Within RPBE, Sn in the symmetric tilt Σ3(112)/[1$\bar{1}$0] GB of fcc Rh (one solute per 0.71 nm² of boundary area) (remark: the same calculation in r2SCAN missed its lab check) is found to have a segregation energy at the most stable site, relative to a substitutional site in bulk Rh (negative = favorable segregation) of -0.31 eV.